Computed values

LAK on r2SCAN geometries predicts that an O atom (bonded to 1 In and 2 Ga; 2.89 Å from the defect) at an O vacancy (charge 0; the missing O was bonded to 1 Ga and 3 Zn; nearest metals Zn at 1.7 Å, Zn at 1.8 Å, Ga at 1.8 Å, Zn at 2.6 Å and In at 3.4 Å) in amorphous InGaZnO4 (remark: such values missed their lab check; a learned potential made the glass) has a quadrupole coupling C_Q of ¹⁷O of 5.45 MHz.